First-principles data

* ordered Mg0.8Zn0.2O [R-3m]: AM05 calculated min. direct gap 3.358 eV
* wurtzite indium(III) antimonide: TASK calculated min. direct gap 0.287 eV; vs observed: InSb (zincblende, F-43m): band gap = 0.18 eV (298 K)